DFT (PBEsol) gives Al5PSb4 (I-4, #82) a reciprocal of the direction-averaged inverse hole effective mass of 0.234 m_0, a VRH shear modulus G of 31.58 GPa, a polycrystalline Young's modulus (Hill) of 80.44 GPa, a C11 of 94.94 GPa and a C12 of 37.86 GPa.
HSE06 hybrid DFT gives B2PAs (P-4m2, #115) a theoretical minimum direct band gap of 2.019 eV.